Relaxed structures from a DFT study of these cases:
- an N vacancy with added H and F near the interface of Si3N4 on the polar faces of GaN
- an N vacancy near the interface of Si3N4 on the polar faces of GaN

They can include metastable forms and reference structures, such as a clean host or a free molecule. Learned potentials proposed many of the starting structures, and made any amorphous part.

A periodic cell (FGa75H22N145Si50, charge -1), relaxed in r2SCAN:
293
Lattice="11.4786 0 0 -0.4415 11.4701 0 -0.2932 -0.2245 23.9293" pbc="T T T"
H 7.288 10.279 0.018
N 10.168 1.231 0.443
N 0.035 6.629 0.54
N 9.185 4.405 0.683
N 1.699 0.428 0.835
N 7.004 1.96 0.793
N 3.844 2.712 0.844
N 0.766 3.569 0.837
N 6.141 4.976 0.768
N 2.182 8.851 0.824
N 10.553 9.632 0.778
N 4.31 11.089 0.783
N 3.07 5.771 0.857
N 8.315 7.351 0.927
N 5.279 8.073 0.893
N 7.434 10.397 1.009
Ga 8.748 2.496 1.256
Ga 10.146 7.838 1.35
Ga 9.248 10.968 1.32
Ga 6.543 0.265 1.443
Ga 0.416 1.675 1.355
Ga 5.703 3.165 1.41
Ga 10.953 4.873 1.42
Ga 4.763 6.256 1.419
Ga 1.794 7.023 1.357
Ga 0.858 10.178 1.384
Ga 3.384 0.898 1.459
Ga 2.591 4.084 1.469
Ga 7.854 5.557 1.466
Ga 3.932 9.333 1.491
Ga 7.013 8.609 1.561
N 0.378 1.727 3.331
N 8.819 2.491 3.269
N 10.986 4.819 3.338
N 1.718 7.077 3.341
N 10.129 7.835 3.307
N 9.244 10.923 3.294
N 6.559 0.182 3.396
N 3.498 0.935 3.405
N 5.679 3.248 3.369
N 2.592 3.99 3.407
N 7.898 5.536 3.382
N 4.839 6.303 3.385
N 3.936 9.351 3.408
N 0.841 10.11 3.355
N 7.027 8.599 3.462
Ga 1.706 0.436 3.991
Ga 10.116 1.219 3.995
Ga 7.036 1.98 3.965
Ga 3.926 2.721 4.031
Ga 0.825 3.493 3.999
Ga 9.232 4.253 3.992
Ga 6.128 5.016 4.03
Ga 3.048 5.795 3.987
Ga -0.026 6.588 4.011
Ga 8.376 7.321 4.022
Ga 2.148 8.847 4.021
Ga 10.557 9.633 3.978
Ga 7.482 10.412 4.014
Ga 5.256 8.07 4.063
Ga 4.371 11.143 4.059
N 7.043 1.963 5.932
N 0.844 3.481 5.948
N 9.248 4.249 5.94
N 3.06 5.783 5.945
N -0.026 6.558 5.948
N 10.567 9.624 5.93
N 1.724 0.435 5.956
N 10.127 1.19 5.953
N 3.942 2.721 5.976
N 6.155 5.013 5.968
N 8.381 7.322 5.955
N 5.266 8.074 5.991
N 2.17 8.853 5.963
N 7.49 10.389 5.961
N 4.381 11.138 5.998
Ga 6.599 0.183 6.612
Ga 3.483 0.943 6.625
Ga 0.41 1.701 6.629
Ga 8.802 2.459 6.595
Ga 5.714 3.223 6.601
Ga 2.613 3.999 6.598
Ga 11.02 4.767 6.589
Ga 7.926 5.537 6.587
Ga 4.822 6.28 6.609
Ga 1.748 7.063 6.596
Ga 10.145 7.85 6.6
Ga 7.045 8.599 6.595
Ga 3.935 9.348 6.62
Ga 0.848 10.127 6.623
Ga 9.253 10.877 6.632
N 8.81 2.442 8.54
N 5.72 3.215 8.55
N 2.624 3.985 8.547
N 11.048 4.759 8.527
N 7.94 5.549 8.524
N 4.836 6.264 8.549
N 1.767 7.06 8.528
N 10.172 7.864 8.527
N 7.05 8.59 8.529
N 6.596 0.164 8.567
N 3.493 0.942 8.576
N 0.424 1.682 8.594
N 3.948 9.33 8.553
N 0.874 10.118 8.579
N 9.262 10.847 8.585
Ga 9.268 4.25 9.11
Ga 10.129 1.156 9.23
Ga 7.042 1.947 9.204
Ga 3.947 2.726 9.218
Ga 0.877 3.47 9.227
Ga 6.18 5 9.166
Ga 3.058 5.769 9.196
Ga -0.006 6.576 9.165
Ga 8.42 7.356 9.169
Ga 5.292 8.056 9.168
Ga 2.186 8.829 9.221
Ga 7.484 10.353 9.227
Ga 4.367 11.116 9.184
Ga 1.753 0.408 9.284
Ga 10.615 9.607 9.311
N 9.281 4.259 11.021
N 6.213 4.98 11.123
N 3.067 5.751 11.128
N 0.017 6.584 11.062
N 8.469 7.393 11.075
N 5.305 8.022 11.095
N 4.323 11.076 11.119
N 10.104 1.127 11.171
N 7.039 1.936 11.169
N 3.956 2.737 11.17
N 0.879 3.454 11.205
N 2.213 8.798 11.17
N 7.44 10.342 11.179
N 1.781 0.399 11.267
N 10.68 9.65 11.271
Ga 11.042 4.823 11.606
Ga 7.996 5.61 11.598
Ga 6.528 0.126 11.737
Ga 8.841 2.487 11.707
Ga 4.847 6.233 11.712
Ga 3.983 9.257 11.74
Ga 5.727 3.214 11.778
Ga 1.746 7.01 11.808
Ga 7.09 8.523 11.817
Ga 3.543 0.949 11.851
Ga 0.385 1.652 11.853
Ga 2.628 4.011 11.902
Ga 9.181 10.808 11.924
Ga 0.973 10.062 11.976
Ga 10.181 7.878 12.075
F 9.06 9.286 13.177
H 0.273 1.518 13.397
N 8.421 5.808 13.42
H 3.832 1.153 13.461
N 8.999 2.934 13.542
N 10.943 5.132 13.546
N 6.082 0.011 13.562
N 4.856 6.077 13.622
N 6.781 8.051 13.631
N 1.538 7.051 13.744
N 2.885 4.181 13.793
N 3.975 8.722 13.759
N 5.541 3.16 13.853
N 8.96 0.123 14.028
H 0.16 4.515 13.969
Si 9.312 4.54 14.006
N 1.472 9.783 13.971
H 6.496 3.406 14.137
Si -0.159 6.855 14.1
H 4.23 9.647 14.139
Si 5.283 7.59 14.237
Si 4.472 4.609 14.354
Si 5.511 1.345 14.549
H 0.418 2.626 14.485
Si 7.747 6.911 14.492
Si 2.344 8.345 14.494
H 9.25 11.037 14.505
Si 6.925 11.267 14.662
Si 8.782 1.764 14.757
N 0.528 3.34 15.211
N 7.164 1.466 15.298
Si 2.136 3.874 15.282
H 6.982 5.975 15.334
Si 0.832 10.606 15.253
N 1.486 0.808 15.513
N 9.216 4.363 15.684
N 10.616 10.677 15.688
N 8.439 7.928 15.798
N 4.598 0.449 15.908
N 3.342 2.729 15.871
N -0.424 6.836 15.918
N 5.589 7.744 15.939
N 6.542 10.228 15.935
N 10.028 1.863 15.985
N 4.655 4.831 16.087
Si 10.582 3.471 16.191
N 2.747 8.073 16.204
Si -0.147 0.834 16.289
Si 2.98 1.168 16.296
H 9.054 5.16 16.284
N 1.914 5.256 16.38
Si 6.995 8.651 16.419
Si 9.768 7.617 16.826
N 1.231 10.054 16.905
Si 5.215 10.883 16.928
H 6.364 2.061 17.05
Si 4.5 3.349 16.997
Si 4.307 7.969 16.958
Si 0.457 5.8 17.094
Si 3.401 5.402 17.197
Si -0.418 10.226 17.299
N 11.032 4.253 17.609
Si 2.449 9.204 17.614
N 4.185 9.618 17.583
N 5.656 2.365 17.729
H 6.773 6.069 17.816
N 2.554 1.355 17.946
N 10.249 8.934 17.92
N -0.176 0.339 18.018
N 9.368 6.462 18.036
N 4.012 6.7 18.116
N 7.052 8.793 18.141
N 6.826 0.138 18.179
N 3.453 4.014 18.208
H 1.982 0.628 18.348
H 8.739 2.158 18.633
N 0.575 6.776 18.55
Si 7.903 6.015 18.757
Si 2.635 2.74 18.945
Si 7.344 10.377 18.876
Si 10.036 3.911 19.046
N 9.617 2.229 19.144
Si 5.898 1.288 19.154
N 8.326 4.451 19.315
Si 10.536 6.533 19.324
N 2.066 8.863 19.346
Si 10.334 0.703 19.427
N 8.95 10.688 19.508
Si 10.079 9.306 19.628
Si 6.475 8.138 19.704
Si 4.239 6.285 19.828
Si 1.565 7.278 19.926
N 4.959 -0.044 19.965
N 1.254 3.035 19.967
N 3.767 2.321 20.147
N 10.9 5.01 20.065
N 5.396 4.917 20.173
N 7.477 6.873 20.224
N 2.522 5.87 20.271
N 9.874 7.776 20.295
N 4.87 7.932 20.271
N 6.615 9.764 20.313
N 6.374 2.496 20.366
Si 7.09 4.063 20.425
N 2.118 0.325 20.524
Si 1.089 4.668 20.605
N -0.063 9.897 20.598
Si 1.686 10.07 20.596
Si 3.752 0.753 20.804
Si 4.871 3.38 20.76
Si 4.759 9.748 20.801
N 10.968 0.942 21.143
Si 1.108 1.607 21.06
H -0.425 10.712 21.108
Si 8.674 7.377 21.453
H 0.127 8.24 21.516
N 0.675 7.381 21.558
N 3.117 9.882 21.682
Si 7.241 10.1 21.91
N 8.347 0.289 22.158
N 7.354 4.313 22.168
N 0.75 4.837 22.317
N 8.187 8.749 22.309
N 4.51 3.642 22.425
N 9.528 6.037 22.362
N 5.514 10.149 22.404
H 7.553 0.821 22.535
N 4.064 0.942 22.481
Si 9.791 1.262 22.504
N 1.665 2.31 22.54
N 10.112 3.039 22.523
H 5.487 6.123 22.577
Si -0.182 6.247 22.643
Si 8.96 4.402 22.834
Si 5.783 4.724 22.949
Si 0.372 3.36 23.045
Si 4.039 10.829 22.961
Si 3.421 2.41 23.052
H 1.948 8.628 23.731
H 10.191 9.394 23.686
H 7.969 7.27 23.844
H 5.026 7.901 23.803

A periodic cell (FGa75H22N145Si50, charge -1), relaxed in r2SCAN:
293
Lattice="11.4786 0 0 -0.4415 11.4701 0 -0.2932 -0.2245 23.9293" pbc="T T T"
H 7.243 10.303 0.018
N 10.17 1.224 0.431
N 0.041 6.628 0.538
N 9.188 4.403 0.679
N 1.695 0.428 0.826
N 6.997 1.963 0.778
N 3.843 2.711 0.839
N 0.766 3.563 0.836
N 6.14 4.976 0.762
N 3.066 5.774 0.848
N 2.175 8.854 0.825
N 10.547 9.632 0.775
N 4.31 11.087 0.781
N 8.311 7.355 0.921
N 5.272 8.075 0.886
N 7.423 10.402 1.005
Ga 8.741 2.494 1.254
Ga 9.241 10.969 1.316
Ga 0.41 1.672 1.359
Ga 5.7 3.166 1.411
Ga 10.954 4.873 1.423
Ga 4.758 6.259 1.415
Ga 1.794 7.027 1.364
Ga 10.143 7.838 1.351
Ga 0.848 10.181 1.385
Ga 6.538 0.276 1.451
Ga 3.377 0.898 1.459
Ga 2.59 4.088 1.466
Ga 7.855 5.561 1.462
Ga 3.924 9.334 1.492
Ga 7.004 8.613 1.559
N 0.364 1.742 3.33
N 8.801 2.509 3.263
N 10.975 4.834 3.339
N 1.702 7.089 3.344
N 10.115 7.849 3.309
N 9.228 10.94 3.29
N 6.54 0.202 3.398
N 3.482 0.95 3.402
N 5.662 3.262 3.365
N 2.579 4.005 3.404
N 7.883 5.554 3.378
N 4.822 6.317 3.38
N 3.918 9.366 3.407
N 0.823 10.124 3.356
N 7.008 8.615 3.46
Ga 1.689 0.452 3.988
Ga 10.097 1.241 3.986
Ga 7.022 2 3.966
Ga 3.91 2.736 4.029
Ga 0.81 3.51 3.998
Ga 9.219 4.269 3.985
Ga 6.111 5.031 4.02
Ga 3.032 5.808 3.987
Ga -0.043 6.604 4.015
Ga 8.361 7.339 4.019
Ga 2.13 8.862 4.018
Ga 10.538 9.65 3.977
Ga 7.465 10.432 4.005
Ga 5.236 8.085 4.056
Ga 4.352 11.159 4.056
N 10.101 1.232 5.949
N 7.017 1.996 5.935
N 9.227 4.281 5.938
N 10.539 9.653 5.941
N 1.7 0.465 5.957
N 3.916 2.748 5.979
N 0.821 3.515 5.954
N 6.126 5.038 5.963
N 3.034 5.809 5.95
N -0.052 6.588 5.965
N 8.352 7.351 5.963
N 5.233 8.1 5.99
N 2.142 8.877 5.966
N 7.461 10.422 5.956
N 4.353 11.166 6
Ga 6.57 0.218 6.601
Ga 3.456 0.972 6.624
Ga 0.387 1.736 6.62
Ga 8.774 2.498 6.588
Ga 5.685 3.25 6.599
Ga 2.589 4.026 6.6
Ga 10.993 4.793 6.591
Ga 7.895 5.556 6.563
Ga 4.795 6.304 6.6
Ga 1.726 7.091 6.595
Ga 10.116 7.882 6.6
Ga 7.009 8.636 6.57
Ga 3.902 9.379 6.611
Ga 0.825 10.159 6.613
Ga 9.222 10.923 6.603
N 8.769 2.513 8.547
N 7.892 5.574 8.508
N 1.736 7.095 8.547
N 6.993 8.645 8.519
N 6.558 0.21 8.567
N 3.457 0.979 8.586
N 0.397 1.735 8.598
N 5.681 3.251 8.558
N 2.594 4.022 8.562
N 11.011 4.801 8.554
N 4.802 6.296 8.551
N 10.122 7.911 8.571
N 3.898 9.37 8.556
N 0.842 10.164 8.59
N 9.218 10.93 8.57
Ga 9.223 4.31 9.125
Ga -0.027 6.604 9.133
Ga 8.325 7.371 9.086
Ga 5.232 8.093 9.137
Ga 10.096 1.246 9.201
Ga 7.007 1.99 9.199
Ga 3.915 2.758 9.222
Ga 0.852 3.513 9.236
Ga 6.142 5.03 9.165
Ga 3.032 5.799 9.199
Ga 2.145 8.869 9.229
Ga 10.568 9.717 9.247
Ga 7.45 10.412 9.189
Ga 4.332 11.154 9.177
Ga 1.717 0.459 9.29
N 8.333 7.415 11.022
N 10.069 1.267 11.149
N 9.23 4.365 11.063
N 6.181 5.01 11.133
N 3.03 5.787 11.148
N -0.029 6.649 11.102
N 5.23 8.051 11.077
N 4.29 11.107 11.126
N 7.014 1.975 11.177
N 3.927 2.766 11.191
N 0.854 3.525 11.238
N 2.157 8.835 11.2
N 7.438 10.404 11.165
N 1.734 0.441 11.307
N 10.58 9.771 11.32
Ga 10.101 7.945 11.499
Ga 11.002 4.86 11.639
Ga 6.492 0.167 11.728
Ga 8.785 2.59 11.715
Ga 7.915 5.653 11.68
Ga 4.814 6.255 11.714
Ga 6.96 8.617 11.698
Ga 5.699 3.24 11.794
Ga 1.74 7.053 11.836
Ga 3.937 9.301 11.759
Ga 3.514 0.98 11.853
Ga 0.357 1.721 11.865
Ga 2.62 4.043 11.93
Ga 9.129 11.022 11.875
Ga 0.944 10.111 12.026
H 0.166 1.59 13.407
F 9.187 8.681 13.39
N 6.091 -0.054 13.552
H 3.997 1.225 13.558
N 8.919 3.034 13.574
N 10.919 5.148 13.6
N 8.339 5.97 13.573
N 4.987 6.079 13.624
N 6.791 8.28 13.589
H 10.724 7.661 13.718
N 5.589 3.176 13.849
N 2.947 4.208 13.818
N 1.662 6.989 13.794
N 4.036 8.701 13.789
N 8.989 0.064 13.961
H 0.054 4.409 13.981
N 1.511 9.725 14.006
H 6.555 3.384 14.116
Si 9.238 4.644 14.092
Si 8.21 7.561 14.139
H 4.3 9.636 14.141
Si 5.386 7.592 14.235
Si 0.087 6.663 14.342
Si 4.551 4.613 14.357
Si 5.443 1.289 14.5
H 0.454 2.609 14.494
Si 2.431 8.325 14.53
H 9.295 11.04 14.486
Si 6.928 11.227 14.647
Si 8.771 1.767 14.723
N 0.564 3.343 15.204
N 7.179 1.413 15.262
Si 2.191 3.848 15.293
Si 0.882 10.566 15.277
N 1.51 0.776 15.506
N 10.656 10.623 15.694
N 9.237 4.381 15.754
N 8.505 7.911 15.813
N 4.618 0.385 15.931
N 10.057 1.838 15.922
N 3.382 2.685 15.869
N 5.694 7.635 15.94
N 6.585 10.18 15.938
N -0.327 6.744 16.038
N 4.712 4.796 16.094
Si 10.608 3.444 16.193
N 2.814 8.024 16.226
Si -0.132 0.795 16.273
Si 3.009 1.126 16.306
N 1.962 5.21 16.42
H 9.113 5.157 16.391
Si 7.038 8.603 16.447
Si 9.838 7.573 16.877
N 1.291 10.023 16.928
Si 5.258 10.845 16.938
H 6.399 2.002 17.035
Si 4.548 3.303 16.99
Si 4.387 7.907 16.958
Si 3.467 5.362 17.214
Si 0.523 5.698 17.205
Si -0.364 10.198 17.319
N 11.071 4.178 17.639
Si 2.514 9.155 17.631
N 4.261 9.551 17.584
N 5.702 2.318 17.718
H 6.82 6.029 17.823
N 2.567 1.331 17.945
N 10.317 8.894 17.938
N -0.161 0.316 18.004
N 9.403 6.427 18.064
N 4.082 6.658 18.126
N 6.866 0.099 18.183
N 3.509 3.97 18.207
N 7.107 8.746 18.156
H 2.014 0.6 18.365
N 0.618 6.718 18.612
H 8.734 2.118 18.658
Si 7.933 5.978 18.783
Si 2.671 2.71 18.947
Si 7.382 10.341 18.887
N 9.626 2.183 19.142
Si 10.056 3.859 19.075
Si 5.928 1.253 19.156
N 8.356 4.414 19.329
Si 10.361 0.67 19.433
Si 10.568 6.49 19.372
N 2.11 8.825 19.357
N 8.989 10.647 19.507
Si 10.117 9.273 19.647
Si 6.508 8.106 19.727
Si 4.286 6.25 19.847
N 4.983 -0.079 19.956
N 1.294 3.012 19.968
Si 1.613 7.247 19.969
N 3.81 2.283 20.133
N 10.923 4.959 20.084
N 5.435 4.88 20.17
N 7.508 6.84 20.239
N 2.573 5.838 20.29
N 9.903 7.747 20.313
N 4.904 7.901 20.285
N 6.644 9.735 20.318
N 6.406 2.46 20.366
Si 7.118 4.027 20.439
N 2.145 0.3 20.518
Si 1.124 4.634 20.625
N -0.025 9.871 20.599
Si 1.723 10.046 20.599
Si 3.78 0.723 20.804
Si 4.901 3.346 20.762
Si 4.786 9.724 20.81
N 10.994 0.918 21.134
Si 1.132 1.581 21.062
H -0.388 10.688 21.11
Si 8.701 7.351 21.473
H 0.171 8.219 21.53
N 0.711 7.355 21.571
N 3.145 9.863 21.683
Si 7.266 10.082 21.92
N 8.367 0.272 22.14
N 7.37 4.292 22.17
N 0.774 4.817 22.326
N 8.211 8.73 22.308
N 4.524 3.624 22.415
N 9.552 6.014 22.36
N 5.536 10.136 22.404
H 7.571 0.807 22.507
N 4.084 0.927 22.476
Si 9.81 1.243 22.51
N 1.68 2.292 22.537
N 10.126 3.022 22.512
H 5.501 6.104 22.556
Si -0.157 6.228 22.662
Si 8.975 4.383 22.84
Si 5.794 4.71 22.949
Si 0.382 3.339 23.049
Si 4.059 10.818 22.969
Si 3.433 2.395 23.052
H 1.941 8.628 23.732
H 10.188 9.393 23.682
H 7.962 7.283 23.84
H 5.016 7.904 23.795

A periodic cell (FGa75H22N145Si50, charge +2, net moment 1 μB), relaxed in r2SCAN:
293
Lattice="11.4786 0 0 -0.4415 11.4701 0 -0.2932 -0.2245 23.9293" pbc="T T T"
H 7.26 10.304 0.025
N 10.146 1.225 0.452
N 0.017 6.628 0.56
N 9.167 4.4 0.689
N 1.676 0.436 0.84
N 6.982 1.972 0.789
N 3.83 2.718 0.835
N 0.745 3.562 0.85
N 6.119 4.986 0.757
N 2.158 8.86 0.831
N 10.531 9.637 0.787
N 4.289 11.103 0.772
N 3.047 5.781 0.861
N 8.296 7.359 0.935
N 5.258 8.085 0.891
N 7.41 10.408 1.016
Ga 8.725 2.499 1.256
Ga 9.225 10.972 1.326
Ga 6.52 0.28 1.438
Ga 0.392 1.676 1.367
Ga 5.683 3.176 1.406
Ga 10.935 4.874 1.428
Ga 4.742 6.27 1.409
Ga 1.777 7.035 1.367
Ga 10.124 7.846 1.358
Ga 0.835 10.186 1.386
Ga 3.361 0.908 1.455
Ga 2.574 4.091 1.462
Ga 7.834 5.565 1.46
Ga 3.91 9.347 1.484
Ga 6.989 8.619 1.562
N 0.353 1.752 3.341
N 8.794 2.516 3.27
N 10.965 4.845 3.346
N 10.106 7.859 3.319
N 9.221 10.949 3.303
N 6.533 0.211 3.394
N 3.473 0.962 3.403
N 5.655 3.275 3.365
N 2.57 4.015 3.406
N 7.875 5.561 3.383
N 4.814 6.33 3.382
N 1.692 7.101 3.353
N 3.91 9.379 3.405
N 0.814 10.134 3.363
N 7.003 8.625 3.467
Ga 1.682 0.463 3.979
Ga 10.089 1.25 3.988
Ga 7.012 2.01 3.951
Ga 3.903 2.749 4.019
Ga 0.804 3.521 3.991
Ga 9.21 4.278 3.979
Ga 6.102 5.043 4.015
Ga 3.025 5.819 3.974
Ga -0.051 6.615 4.014
Ga 8.352 7.348 4.014
Ga 5.227 8.098 4.048
Ga 2.124 8.875 4.011
Ga 10.531 9.659 3.974
Ga 7.455 10.443 3.997
Ga 4.346 11.172 4.044
N 7.018 2.01 5.926
N 9.227 4.292 5.936
N 3.031 5.826 5.946
N 10.535 9.666 5.942
N 1.695 0.478 5.955
N 10.098 1.246 5.956
N 3.915 2.766 5.973
N 0.819 3.531 5.952
N 6.127 5.055 5.964
N -0.057 6.603 5.971
N 8.355 7.366 5.965
N 5.234 8.119 5.989
N 2.14 8.894 5.966
N 7.461 10.439 5.954
N 4.353 11.183 5.992
Ga 7.9 5.57 6.549
Ga 6.569 0.236 6.585
Ga 3.456 0.989 6.601
Ga 0.386 1.752 6.606
Ga 8.769 2.514 6.583
Ga 5.686 3.263 6.582
Ga 2.588 4.042 6.584
Ga 10.992 4.807 6.579
Ga 4.794 6.323 6.581
Ga 1.725 7.107 6.58
Ga 10.116 7.898 6.594
Ga 7.012 8.652 6.554
Ga 3.902 9.399 6.595
Ga 0.822 10.173 6.597
Ga 9.221 10.937 6.593
N 8.774 2.529 8.548
N 5.694 3.266 8.543
N 11.018 4.816 8.548
N 7.917 5.59 8.498
N 4.808 6.325 8.54
N 1.737 7.116 8.54
N 7.014 8.664 8.511
N 3.904 9.395 8.544
N 6.568 0.232 8.553
N 3.462 0.999 8.558
N 0.4 1.753 8.584
N 2.597 4.045 8.551
N 10.132 7.929 8.578
N 0.838 10.174 8.578
N 9.226 10.944 8.565
Ga 9.24 4.32 9.124
Ga 6.157 5.051 9.115
Ga -0.021 6.613 9.119
Ga 8.335 7.385 9.076
Ga 5.249 8.127 9.099
Ga 1.726 0.473 9.247
Ga 10.101 1.261 9.186
Ga 7.011 2.006 9.202
Ga 3.924 2.775 9.196
Ga 0.856 3.529 9.216
Ga 3.035 5.822 9.168
Ga 2.152 8.891 9.203
Ga 10.568 9.735 9.233
Ga 7.455 10.439 9.174
Ga 4.34 11.186 9.152
N 8.363 7.42 11.028
N 10.081 1.273 11.133
N 3.936 2.786 11.148
N 9.268 4.37 11.075
N 6.198 5.065 11.068
N 3.038 5.83 11.14
N -0.022 6.665 11.097
N 5.269 8.109 11.055
N 7.447 10.435 11.149
N 4.303 11.149 11.089
N 1.726 0.447 11.219
N 7.019 1.995 11.188
N 0.859 3.543 11.225
N 2.168 8.863 11.182
N 10.575 9.776 11.338
Ga 10.122 7.948 11.487
Ga 7.944 5.643 11.647
Ga 4.833 6.313 11.585
Ga 8.8 2.591 11.719
Ga 11.034 4.887 11.672
Ga 7.013 8.645 11.672
Ga 3.956 9.355 11.693
Ga 6.483 0.188 11.757
Ga 3.491 0.998 11.845
Ga 0.375 1.718 11.827
Ga 5.702 3.289 11.773
Ga 1.728 7.09 11.812
Ga 2.64 4.05 11.862
Ga 9.131 11.044 11.867
Ga 0.96 10.151 11.991
H 3.696 1.061 13.425
H 0.243 1.475 13.361
H 6.127 5.862 13.54
F 9.722 8.07 13.538
N 9.022 2.983 13.58
N 8.248 5.841 13.6
N 5.145 6.189 13.579
N 6.977 8.304 13.585
N 5.655 11.243 13.572
N 5.636 3.517 13.683
N 11.01 5.165 13.677
N 4.089 8.78 13.747
N 2.904 4.317 13.766
N 1.636 7.115 13.763
N 9.041 -0.017 13.919
H 0.009 4.278 13.934
N 1.539 9.799 13.959
H 4.351 9.751 14.026
H 6.576 3.598 14.059
Si 9.27 4.597 14.119
Si 8.315 7.439 14.185
Si 5.478 7.792 14.234
Si 4.514 4.653 14.303
H 0.409 2.45 14.507
Si 2.469 8.43 14.493
H 9.347 10.975 14.467
Si 5.475 1.108 14.603
Si 6.98 11.129 14.633
Si 8.803 1.703 14.705
Si 0.601 6.249 14.742
N 7.221 1.327 15.216
N 0.537 3.232 15.158
Si 2.167 3.724 15.187
Si 0.869 10.543 15.277
N 1.483 0.739 15.538
N 10.652 10.558 15.718
N 3.352 2.633 15.793
N 9.259 4.335 15.775
N 8.52 7.867 15.842
N 10.044 1.766 15.948
N 5.721 7.641 15.923
N 4.59 0.268 15.996
N 4.576 4.842 16.025
N 6.614 10.148 15.97
N -0.337 6.73 16.096
Si 10.605 3.364 16.206
N 1.752 5.277 16.151
N 2.837 8.008 16.163
Si -0.148 0.729 16.317
Si 2.997 1.078 16.315
H 9.121 5.098 16.427
Si 7.071 8.584 16.486
Si 4.442 3.335 16.937
Si 9.838 7.558 16.924
Si 4.392 7.883 16.937
N 1.306 9.965 16.916
H 6.323 2.079 17.03
Si 5.258 10.787 16.985
Si 3.317 5.425 17.092
Si 0.404 5.632 17.295
Si -0.342 10.145 17.346
N 4.273 9.482 17.62
N 5.594 2.356 17.696
N 11.068 4.098 17.664
Si 2.524 9.114 17.659
H 6.822 6.02 17.819
N 2.524 1.335 17.932
N -0.16 0.26 18.036
N 10.328 8.858 17.978
N 3.273 4.011 18.06
N 9.409 6.387 18.089
N 3.98 6.643 18.079
N 6.836 0.102 18.189
N 7.116 8.73 18.181
H 2.006 0.59 18.373
H 8.712 2.066 18.678
N 0.606 6.662 18.655
Si 7.921 5.952 18.798
Si 2.585 2.721 18.921
Si 7.358 10.34 18.907
Si 5.865 1.261 19.138
Si 10.025 3.81 19.116
N 9.606 2.138 19.156
N 8.332 4.379 19.326
Si 10.542 6.466 19.429
N 2.074 8.803 19.368
Si 10.346 0.63 19.462
N 8.964 10.621 19.528
Si 6.487 8.086 19.743
Si 10.096 9.255 19.681
Si 4.246 6.229 19.819
N 4.93 -0.08 19.928
N 1.244 2.994 19.985
Si 1.599 7.227 20.012
N 3.78 2.311 20.063
N 5.395 4.863 20.11
N 10.888 4.924 20.107
N 7.487 6.815 20.248
N 2.556 5.816 20.313
N 9.874 7.731 20.343
N 4.87 7.874 20.253
N 6.601 9.724 20.322
N 6.365 2.445 20.352
Si 7.089 4 20.433
N 2.112 0.3 20.508
N -0.047 9.854 20.631
Si 1.698 10.043 20.609
Si 4.864 3.351 20.744
Si 1.097 4.615 20.652
Si 3.742 0.749 20.769
Si 4.749 9.719 20.803
Si 1.099 1.565 21.082
N 10.966 0.893 21.165
H -0.411 10.662 21.155
Si 8.665 7.335 21.497
H 0.155 8.211 21.55
N 0.683 7.338 21.592
N 3.114 9.852 21.683
Si 7.226 10.073 21.927
N 8.337 0.26 22.156
N 7.34 4.277 22.163
N 0.746 4.809 22.348
N 8.164 8.716 22.32
N 4.057 0.94 22.444
N 4.493 3.629 22.398
N 9.524 6.002 22.379
N 5.498 10.136 22.398
H 7.537 0.801 22.506
Si 9.776 1.234 22.525
N 1.654 2.286 22.547
N 10.097 3.01 22.524
H 5.478 6.101 22.533
Si -0.187 6.218 22.686
Si 8.945 4.371 22.845
Si 5.767 4.711 22.941
Si 3.41 2.399 23.047
Si 4.027 10.829 22.954
Si 0.353 3.329 23.063
H 1.923 8.633 23.738
H 10.172 9.399 23.695
H 5.007 7.918 23.801
H 7.947 7.293 23.855
